With GGA-PBEsol, we obtain for a (100)-oriented slab of Y2Ni2Sn (around 7 Å in thickness, indices relative to the ordered structure's axes, outermost Ni exchanged for Cu) a density of states within about 0.2 eV of the Fermi level of 0.617 states/eV per atom.

With rMS-RPBEl, we obtain for Hf2CN(101) surface (I41/amd) (8.1-Å-thick slab) a density of states within about 0.2 eV of the Fermi level of 0.178 states/eV per atom.

Calculations on the (101) surface of NbIr (P4/mmm) (11.4 Å film) with r2SCAN meta-GGA (remark: doubtful: the cells may differ in a second way, such as a distortion that only some of them made, so their differences needn't come from the stated change) yield a density of states within about 0.2 eV of the Fermi level of 0.592 states/eV per atom.

With DFT-LDA, we obtain for the (11-20) surface of Sr2PdZn (R3m) (8.8 Å film) a density of states within about 0.2 eV of the Fermi level of 0.481 states/eV per atom.

Calculations on WMo2Cr(110) surface (P4mm) (8.7-Å-thick slab) with r2SCAN meta-GGA yield a density of states within about 0.2 eV of the Fermi level of 0.813 states/eV per atom.

With r²SCAN+SOC, we obtain for Hf2ZrC2N(11-20) surface (P3m1) (8.1-Å-thick slab) a density of states within about 0.2 eV of the Fermi level of 0.224 states/eV per atom.

With GGA-PBEsol, we obtain for RuNi3Cu2(11-20) surface (P3m1) (3.8-Å-thick slab) a density of states within about 0.2 eV of the Fermi level of 1.425 states/eV per atom, a spin polarisation near the Fermi level of -48.66 % and a largest spin moment on one atom of 0.775 μB.

Calculations on CrB-type ScGa with DFT-LDA yield a density of states within about 0.2 eV of the Fermi level of 0.863 states/eV per atom and a mean Fermi velocity of 2.974 10⁵ m/s.

With GGA-PBEsol, we obtain for a (001)-oriented slab of Sc3BiTe2 (around 12 Å in thickness, indices relative to the ordered structure's axes, outermost Te exchanged for Se) a density of states within about 0.2 eV of the Fermi level of 0.842 states/eV per atom.

Calculations on a (110)-oriented slab of IrIn2 (approximately 9 Å thick) with GGA-PBEsol (remark: doubtful) yield a density of states within about 0.2 eV of the Fermi level of 0.469 states/eV per atom.

With r2SCAN meta-GGA, we obtain for Mg3La2Zn3 (R3m) a density of states within about 0.2 eV of the Fermi level of 0.436 states/eV per atom.

Calculations on Y4Al2O(100) surface (I4/mmm) (6.8-Å-thick slab) with r²SCAN+rVV10 yield a density of states within about 0.2 eV of the Fermi level of 0.947 states/eV per atom.

Calculations on MgCu2Zn4(0001) surface (R-3m) (12.4-Å-thick slab) with r²SCAN+D3(BJ)-ATM yield a density of states within about 0.2 eV of the Fermi level of 0.285 states/eV per atom.

With HSE06 hybrid DFT, we obtain for the (110) surface of ZrW2MoN2 (P4mm) (8.5 Å film) a density of states within about 0.2 eV of the Fermi level of 0.462 states/eV per atom.

Calculations on Ir2Rh (I4/mmm) with GGA-PBEsol yield a density of states within about 0.2 eV of the Fermi level of 0.979 states/eV per atom and a mean Fermi velocity of 6.246 10⁵ m/s.

With HSE06 hybrid DFT, we obtain for the (100) surface of Zr4NS (I41md) (7.9 Å film) a density of states within about 0.2 eV of the Fermi level of 0.594 states/eV per atom.

With HSE06 hybrid DFT, we obtain for Ag2H2F5(010) surface (Immm) (7.2-Å-thick slab) a density of states within about 0.2 eV of the Fermi level of 0.247 states/eV per atom.

Calculations on CaRh2GeP(100) surface (I4mm) (10.1-Å-thick slab) with HSE06 hybrid DFT yield a density of states within about 0.2 eV of the Fermi level of 0.347 states/eV per atom.

Calculations on CrAl2(001) surface (I41/amd) (11.5-Å-thick slab) with GGA-PBEsol yield a density of states within about 0.2 eV of the Fermi level of 0.654 states/eV per atom, a spin polarisation near the Fermi level of 21.97 % and a largest spin moment on one atom of 2.857 μB.

With r²SCAN+SOC, we obtain for the (010) surface of HfTiBi (Pnma) (7.6 Å film) a density of states within about 0.2 eV of the Fermi level of 1.145 states/eV per atom.

Calculations on Co2Pd2Ni3 (Imm2) with GGA-PBEsol yield a density of states within about 0.2 eV of the Fermi level of 1.104 states/eV per atom, a spin polarisation near the Fermi level of -73.74 % and a largest spin moment on one atom of 1.885 μB.

With MS-B86bl, we obtain for Y3AgZn2 (P4/mmm) a density of states within about 0.2 eV of the Fermi level of 0.826 states/eV per atom.

With v2-sregTM, we obtain for a (11-20)-oriented slab of NbPtCu (approximately 9 Å thick) a density of states within about 0.2 eV of the Fermi level of 0.899 states/eV per atom.

With vdW-DF3-opt2, we obtain for AgIn2Sn2(110) surface (I4mm) (11.5-Å-thick slab) a density of states within about 0.2 eV of the Fermi level of 0.452 states/eV per atom.